Computed values

formula	case	method	average bond length for the stretching mode [Å]
low-cristobalite SiO2(101) (single-silanol coverage: 4.9 nm⁻²)	band of the O-H stretch of OH bonded to Si (2 modes per cell) at the reacting site before the step O-SiMe3* + [AlMe2(OiPr)]2 → O-Al2Me3(OiPr)2* + SiMe4 (earlier: SiMe3(NMe2) binds at O-H and loses NMe2 as HNMe2), 1.6 nm² surface cell	rev-vdW-DF2	0.975